C7H11MnN2O4P in P21 | r²SCAN+rVV10 | elastic constant C46 2.7 GPa